According to r²SCAN+rVV10, a neutral Ni vacancy in Ba4Ni (Fdd2) (30-atom cell, Ni-rich) (remark: doubtful: it includes the strain energy of another functional's geometry) has a defect formation energy of -0.20 eV.
At the rVV10 level, a neutral vacant Mo site (site 1 of 2) in VMo₂WTe₈ (P3m1, trigonal) (simulation box of 36 atoms) (remark: doubtful) shows a net spin magnetization integrated over the cell of 2.902 μ_B.
According to DFT-HSE06, a Cd₃STe₂(0 1 0) slab (Imm2, orthorhombic) (13.3 Å thick film) has a specific surface energy of 0.22 J/m2.
At the optB86b-vdW level, KMo3Te3 (P63/m) (remark: doubtful: it includes the strain energy of another functional's geometry) shows a formation enthalpy of -0.48 eV per atom.